Relaxed structures from a DFT study of interstitial C near the interface of SiO2 on the polar faces of 4H-SiC (model 3)

They can include metastable forms and reference structures, such as a clean host or a free molecule. Learned potentials proposed many of the starting structures, and made any amorphous part.

A periodic cell (C183H16O124Si238, charge +2), relaxed in HSE06:
561
Lattice="10.6704 11.089 0 -11.524 11.089 0 -0.2774 0.1456 26.3739" pbc="T T T"
C 4.115 4.475 0.612
C 3.287 7.457 0.564
C 3.673 15.59 0.585
C 2.837 18.59 0.581
C -0.977 3.019 0.734
C 1.144 5.226 0.743
C 5.513 9.639 0.691
C -5.596 9.662 0.686
C 2.457 10.43 0.718
C -3.5 11.884 0.745
C 7.597 11.883 0.674
C -6.506 12.612 0.719
C 4.592 12.62 0.699
C 1.421 13.276 0.677
C -4.401 14.844 0.692
C 6.699 14.863 0.676
C 0.708 16.318 0.745
C 0.03 0.06 0.755
C 1.948 2.187 0.761
C -1.815 5.976 0.787
C -4.81 6.708 0.762
C 6.309 6.703 0.769
C 0.306 8.199 0.764
C -2.625 8.969 0.817
C 8.513 8.979 0.818
C -8.697 10.418 0.841
C -0.527 11.148 0.835
C -1.436 14.104 0.78
C -2.241 17.056 0.804
C -0.102 19.266 0.8
Si 3.251 13.853 1.185
Si 0.716 3.499 1.347
Si -2.256 4.247 1.327
Si 2.86 5.715 1.27
Si -6.103 7.946 1.305
Si 5.017 7.927 1.315
Si 2.021 8.605 1.306
Si -6.929 10.887 1.302
Si 4.295 10.907 1.348
Si 9.341 12.359 1.284
Si -4.821 13.127 1.35
Si 6.317 13.133 1.317
Si -7.825 13.833 1.262
Si -5.69 16.066 1.315
Si 5.403 16.07 1.305
Si 2.424 16.843 1.258
Si -0.121 6.454 1.364
Si -3.098 7.191 1.352
Si -0.935 9.414 1.441
Si -3.947 10.173 1.406
Si 7.194 10.188 1.379
Si -1.839 12.4 1.432
Si 0.259 14.62 1.358
Si -2.709 15.35 1.361
Si -0.547 17.556 1.38
Si -3.501 18.298 1.361
Si 1.591 19.756 1.383
Si -1.297 20.542 1.419
Si 1.123 11.655 1.517
Si -9.911 11.638 1.634
C 3.264 13.848 3.119
C 0.737 3.503 3.233
C -2.252 4.243 3.214
C 2.878 5.73 3.172
C -0.107 6.468 3.239
C -3.097 7.217 3.23
C -6.1 7.946 3.197
C 5.004 7.94 3.198
C 2.038 8.686 3.187
C 7.164 10.166 3.243
C -6.94 10.89 3.208
C 4.171 10.891 3.203
C 9.294 12.369 3.202
C -4.811 13.114 3.224
C 6.293 13.116 3.196
C -7.812 13.85 3.178
C 0.304 14.591 3.231
C -2.689 15.333 3.24
C -5.675 16.069 3.2
C 5.415 16.069 3.188
C 2.446 16.825 3.167
C -3.516 18.31 3.238
C -0.943 9.424 3.29
C -3.945 10.163 3.261
C 1.184 11.618 3.316
C -1.82 12.379 3.279
C -0.536 17.551 3.257
C 1.604 19.758 3.265
C -1.352 20.518 3.29
C -9.919 11.635 3.42
Si 2.447 4.002 3.837
Si -3.535 5.473 3.839
Si 4.575 6.213 3.837
Si 1.604 6.948 3.849
Si 8.008 13.604 3.841
Si -6.105 14.349 3.839
Si 4.992 14.346 3.804
Si 2.02 15.1 3.82
Si 4.143 17.308 3.83
Si 0.302 1.797 3.914
Si -0.54 4.739 3.862
Si -1.389 7.688 3.888
Si -4.391 8.428 3.861
Si 6.72 8.436 3.857
Si -7.367 9.171 3.871
Si 3.74 9.164 3.852
Si 0.757 9.886 3.916
Si -2.24 10.647 3.908
Si 8.879 10.657 3.882
Si -5.241 11.388 3.869
Si 5.887 11.396 3.859
Si -8.192 12.138 3.9
Si 2.9 12.143 3.858
Si -0.114 12.885 3.907
Si -3.114 13.619 3.886
Si -0.975 15.835 3.876
Si -3.964 16.575 3.855
Si 1.173 18.038 3.875
Si -1.806 18.791 3.89
Si 0.334 20.978 3.955
C 2.454 4.005 5.732
C -0.531 4.745 5.748
C -3.53 5.476 5.727
C 4.58 6.219 5.725
C 1.607 6.962 5.738
C -4.385 8.427 5.745
C 6.714 8.432 5.741
C 3.73 9.175 5.737
C 5.868 11.385 5.737
C 2.889 12.135 5.739
C 8.003 13.604 5.731
C -6.091 14.348 5.728
C 5.001 14.344 5.7
C 2.029 15.092 5.717
C -3.956 16.57 5.741
C 4.151 17.308 5.721
C 0.313 1.792 5.787
C -1.386 7.695 5.766
C -7.365 9.175 5.758
C 0.757 9.904 5.787
C -2.238 10.645 5.778
C 8.863 10.65 5.766
C -5.231 11.385 5.751
C -8.202 12.137 5.778
C -0.103 12.871 5.774
C -3.099 13.608 5.76
C -0.959 15.829 5.758
C 1.177 18.042 5.761
C -1.811 18.787 5.772
C 0.328 20.992 5.822
Si 6.289 13.116 6.346
Si 5.428 16.073 6.343
Si 0.751 3.517 6.388
Si -2.24 4.246 6.356
Si 2.88 5.725 6.371
Si -0.099 6.467 6.384
Si -3.099 7.198 6.37
Si -6.093 7.936 6.375
Si 5.008 7.937 6.369
Si 2.035 8.673 6.401
Si -0.957 9.413 6.412
Si -3.952 10.146 6.383
Si 7.153 10.15 6.375
Si -6.935 10.894 6.393
Si 4.163 10.896 6.371
Si -9.92 11.644 6.412
Si 1.182 11.639 6.399
Si -1.815 12.375 6.389
Si 9.281 12.377 6.387
Si -4.813 13.113 6.367
Si -7.792 13.865 6.377
Si 3.305 13.863 6.358
Si 0.328 14.605 6.383
Si -2.668 15.34 6.372
Si -5.666 16.076 6.358
Si 2.454 16.812 6.373
Si -0.527 17.557 6.394
Si -3.522 18.294 6.375
Si 1.608 19.76 6.416
Si -1.385 20.506 6.419
C -2.228 4.249 8.23
C -3.087 7.202 8.245
C 4.157 10.893 8.247
C -4.809 13.108 8.238
C 6.289 13.109 8.221
C 3.301 13.859 8.234
C -2.656 15.341 8.242
C -5.667 16.077 8.235
C 5.43 16.073 8.223
C -3.514 18.295 8.25
C 0.758 3.515 8.27
C 2.877 5.728 8.256
C -0.09 6.477 8.268
C -6.092 7.932 8.256
C 5.004 7.936 8.251
C 2.031 8.677 8.284
C -0.952 9.419 8.294
C -3.945 10.139 8.259
C 7.153 10.142 8.253
C -6.939 10.892 8.266
C -9.923 11.644 8.298
C 1.176 11.641 8.285
C -1.808 12.37 8.255
C 9.286 12.371 8.255
C -7.796 13.863 8.25
C 0.332 14.601 8.265
C 2.452 16.812 8.257
C -0.52 17.566 8.277
C 1.605 19.764 8.298
C -1.383 20.51 8.302
Si -3.944 3.754 8.828
Si -4.372 14.844 8.838
Si 2.036 2.284 8.921
Si -0.954 3.004 8.873
Si 4.147 4.491 8.887
Si 1.178 5.24 8.91
Si -1.799 5.98 8.876
Si -4.793 6.711 8.863
Si 6.304 6.715 8.866
Si 3.302 7.44 8.917
Si 0.328 8.196 8.942
Si -2.656 8.914 8.918
Si 8.441 8.917 8.922
Si -5.657 9.656 8.887
Si 5.441 9.659 8.878
Si -8.644 10.402 8.92
Si 2.455 10.402 8.911
Si -0.536 11.146 8.928
Si 10.559 11.148 8.933
Si -3.518 11.871 8.863
Si 7.578 11.873 8.858
Si -6.527 12.626 8.876
Si 4.573 12.626 8.862
Si 1.611 13.371 8.913
Si -1.38 14.094 8.874
Si 3.721 15.576 8.88
Si 0.751 16.329 8.91
Si -2.227 17.072 8.884
Si 2.876 18.526 8.922
Si -0.1 19.286 8.949
C -0.95 2.993 10.746
C -3.937 3.755 10.686
C -4.781 6.714 10.734
C -3.522 11.858 10.728
C 7.574 11.859 10.724
C 4.564 12.623 10.741
C -1.377 14.082 10.747
C -4.364 14.845 10.694
C -5.209 17.806 10.737
C -0.117 0.067 10.838
C 4.141 4.491 10.774
C 1.175 5.244 10.804
C -1.778 5.984 10.755
C 3.295 7.434 10.822
C -2.642 8.904 10.825
C -5.657 9.649 10.765
C 5.439 9.651 10.758
C -8.644 10.407 10.809
C 2.453 10.406 10.8
C -0.542 11.155 10.832
C -6.534 12.624 10.752
C -9.481 13.379 10.823
C 1.616 13.378 10.816
C 3.715 15.577 10.768
C 0.747 16.331 10.804
C -2.207 17.075 10.761
C 2.869 18.521 10.826
C -3.07 19.995 10.829
C 0.336 8.211 10.856
C -0.092 19.301 10.862
Si -2.218 4.248 11.3
Si -5.226 4.985 11.293
Si -4.804 13.111 11.275
Si 6.292 13.111 11.27
Si -2.644 15.338 11.304
Si -5.653 16.077 11.297
Si 0.736 3.518 11.406
Si -3.075 7.158 11.428
Si -6.076 7.918 11.384
Si 5.02 7.92 11.383
Si -3.944 10.138 11.38
Si 7.152 10.14 11.379
Si -6.928 10.892 11.389
Si 4.17 10.893 11.383
Si 1.178 11.65 11.431
Si -9.92 11.65 11.436
Si -1.859 12.383 11.422
Si 9.237 12.384 11.423
Si 0.311 14.607 11.405
Si -3.503 18.249 11.431
Si 2.87 5.704 11.471
Si -0.087 6.48 11.458
Si -9.049 8.698 11.491
Si 2.048 8.699 11.487
Si -0.949 9.438 11.508
Si -7.766 13.871 11.466
Si 3.332 13.868 11.46
Si 2.443 16.791 11.469
Si -0.514 17.569 11.46
Si -1.376 20.529 11.514
C -2.189 4.26 13.118
C -5.242 4.991 13.104
C -4.808 13.089 13.081
C 6.287 13.089 13.076
C -2.614 15.349 13.123
C -5.667 16.081 13.107
C -3.955 10.112 13.25
C 7.14 10.113 13.249
C 0.708 3.525 13.283
C -3.07 7.109 13.348
C -6.068 7.884 13.253
C 5.028 7.884 13.253
C -6.905 10.888 13.269
C 4.191 10.887 13.264
C -9.917 11.685 13.315
C 1.179 11.685 13.31
C -1.914 12.396 13.343
C 9.182 12.397 13.345
C 0.282 14.614 13.281
C 2.865 5.681 13.426
C -0.06 6.494 13.374
C -9.013 8.728 13.422
C 2.082 8.728 13.42
C -7.727 13.877 13.439
C 3.369 13.875 13.436
C 2.438 16.769 13.424
C -0.487 17.583 13.375
C -3.496 18.199 13.352
C -0.941 9.465 13.463
C -1.367 20.556 13.47
Si 0.238 1.802 13.833
Si -2.817 2.661 13.842
Si -4.355 8.354 13.828
Si 6.741 8.355 13.828
Si -5.196 11.426 13.763
Si 5.899 11.427 13.76
Si -0.188 12.892 13.83
Si -3.242 13.75 13.844
Si 4.207 17.231 13.85
Si -0.583 4.767 13.878
Si -3.562 5.268 13.861
Si 4.634 6.141 13.853
Si -8.162 12.12 13.909
Si 2.934 12.117 13.907
Si -5.874 14.395 13.873
Si 5.222 14.395 13.87
Si -1.009 15.858 13.881
Si -3.988 16.358 13.864
Si 2.389 3.918 14.03
Si 1.653 7.002 14.029
Si -1.383 7.689 14.001
Si -7.238 9.165 13.954
Si 3.858 9.165 13.953
Si -2.317 10.665 13.983
Si 8.777 10.666 13.986
Si 1.963 15.008 14.027
Si 1.225 18.091 14.026
Si -1.81 18.778 14.004
Si -10.286 10.001 14.063
Si 0.807 10 14.056
C -3.936 3.735 15.082
C -4.361 14.824 15.085
O 0.094 1.871 15.444
O -5.061 11.65 15.377
O 6.029 11.65 15.374
O -0.337 12.968 15.441
O -0.884 4.841 15.508
O -6.237 5.937 15.459
O 4.862 5.927 15.462
H -1.403 7.661 15.483
O -4.384 8.254 15.452
O 6.71 8.25 15.451
O -8.096 11.944 15.531
O 2.993 11.934 15.529
O -1.308 15.935 15.514
H -1.829 18.748 15.486
O -6.859 9.142 15.583
O 4.234 9.141 15.582
O -2.631 10.674 15.617
O 8.459 10.675 15.618
O 2.051 3.638 15.659
O 1.783 7.198 15.666
O -10.07 10.252 15.707
O 1.011 10.253 15.7
O 1.624 14.73 15.658
O 1.346 18.289 15.662
H -3.932 3.729 16.166
H -4.357 14.819 16.169
Si -3.976 11.093 16.434
Si 7.112 11.096 16.436
Si 1.019 2.651 16.506
Si -5.538 8.741 16.475
Si 5.556 8.738 16.474
Si 0.589 13.746 16.503
Si -9.115 11.267 16.586
Si 1.966 11.265 16.581
Si -0.571 4.889 17.091
Si 4.726 6.035 17.058
Si -0.997 15.985 17.097
Si 4.291 17.135 17.054
Si 1.881 6.752 17.219
Si 1.448 17.854 17.216
O -4.789 9.946 17.261
O 6.301 9.945 17.258
O -9.814 12.543 17.326
O 1.275 12.545 17.32
O 0.013 3.436 17.498
O 0.6 5.879 17.494
O 3.193 5.867 17.479
O -5.871 7.528 17.488
O 5.224 7.522 17.485
O -3.593 12.271 17.456
O 7.491 12.275 17.454
O -0.414 14.53 17.501
O 0.174 16.974 17.503
O 2.758 16.969 17.473
O 2.706 10.54 17.808
O -8.351 10.552 17.805
O -5.991 15.942 17.792
O 5.085 15.948 17.785
O -1.754 5.494 18.024
O -2.175 16.587 18.039
O 1.852 7.842 18.418
O 1.424 18.953 18.403
Si -3.877 12.739 18.946
Si 7.185 12.747 18.942
O -4.431 14.253 19.008
O 6.614 14.255 18.985
Si -5.742 15.188 19.193
Si 5.311 15.184 19.185
Si -1.448 6.269 19.438
O -0.56 7.642 19.439
Si -8.463 10.532 19.416
Si 2.583 10.539 19.419
Si -1.874 17.388 19.441
O -0.977 18.751 19.426
O -6.987 14.258 19.644
O 4.052 14.264 19.623
Si 0.941 8.206 19.714
O -4.927 11.761 19.709
O 6.115 11.766 19.678
Si 0.522 19.321 19.706
O -9.885 9.838 19.84
O 1.173 9.818 19.849
O -2.475 12.641 19.768
O 8.575 12.693 19.772
O -7.211 9.609 19.899
O 3.837 9.63 19.917
O -2.893 6.69 20.003
O -3.32 17.829 19.986
O -8.368 12.014 20.08
O 2.633 12.033 20.063
O -5.084 5.207 20.324
O -5.468 16.308 20.323
O -0.671 5.177 20.367
O -1.124 16.3 20.401
O -5.185 7.859 20.527
O 5.884 7.876 20.48
Si 3.43 13.271 20.748
Si -4.294 6.537 20.774
Si -7.597 13.259 20.77
Si -4.72 17.671 20.755
Si -6.286 8.929 21.031
Si 4.793 8.941 21.018
O 1.394 7.61 21.171
O 0.967 18.719 21.157
Si -5.177 11.671 21.312
Si 5.862 11.691 21.284
Si -2.402 12.734 21.362
Si 8.631 12.776 21.375
O 5.596 10.16 21.742
O -6.399 12.65 21.69
O 4.604 12.625 21.66
O 2.512 14.149 21.748
O -1.663 3.179 21.823
Si -0.713 4.475 21.814
O -5.481 10.15 21.76
O -8.536 14.112 21.764
O -2.018 14.21 21.808
Si -1.151 15.569 21.831
O -7.255 8.146 22.048
O 3.846 8.123 22.038
O -1.304 11.721 22.027
O 9.698 11.747 22.004
O -3.813 12.238 22.014
O 7.181 12.329 21.973
O 2.838 5.67 22.082
O 2.393 16.807 22.112
Si 2.517 7.245 22.273
O -4.384 17.521 22.338
Si 2.068 18.388 22.291
O 0.734 4.112 22.404
O -3.943 6.351 22.353
O 0.293 15.251 22.448
Si 2.329 4.224 22.604
Si 1.895 15.357 22.613
O -1.401 5.527 22.816
O -1.923 16.523 22.856
O 8.785 9.636 23.279
O -2.466 9.7 23.293
Si -2.804 5.976 23.418
Si -1.517 10.97 23.403
Si 9.511 11.075 23.447
Si -3.292 17.09 23.43
O 1.613 18.732 23.849
O 2.095 7.536 23.86
O -11.219 11.063 24.125
O 2.712 4.159 24.196
O 2.299 15.276 24.203
O -2.405 7.298 24.263
O -0.135 10.882 24.266
O -2.803 18.357 24.289
Si -3.076 8.717 24.443
Si -3.401 19.819 24.434
O -3.305 4.921 24.511
O 8.591 11.919 24.467
O -3.908 16.088 24.514
O -4.667 8.582 24.554
O 6.516 8.604 24.558
O 4.868 15.264 24.61
O 4.03 9.016 24.721
O -7.114 9.163 24.7
O -4.933 11.082 24.698
O 5.961 11.086 24.688
O 2.558 11.217 24.731
O -2.152 11.975 24.687
O -4.128 13.541 24.693
O 6.685 13.518 24.677
O -6.27 14.993 24.664
O 4.168 6.299 24.76
O 3.649 17.526 24.762
Si 3.256 7.615 25.032
Si -7.919 7.774 25.043
Si 3.933 4.719 25.114
Si 3.496 15.942 25.093
Si 5.441 9.641 25.208
Si -5.681 9.692 25.215
Si 7.162 12.085 25.192
Si -4.756 14.933 25.216
Si 6.339 14.981 25.195
Si -3.822 12.103 25.299
Si -0.52 11.852 25.532
Si -10.703 11.495 25.578
O 1.368 1.973 25.737
O 0.627 13.044 25.678
O -2.589 9.436 25.804
O 8.584 9.41 25.816
O -9.358 10.559 25.808
C 2.34 10.872 25.79
H -1.216 3.186 26.01
H 0.817 5.353 26.019
H 6.061 6.844 26.05
H -5.07 6.853 26.042
H -0.024 8.343 26.042
H 4.38 12.724 25.978
H -6.778 12.751 25.995
H 0.368 16.457 26.021
H -2.067 6.127 26.073
H -1.732 14.293 26.058
H -2.494 17.213 26.088
H -0.38 19.424 26.078
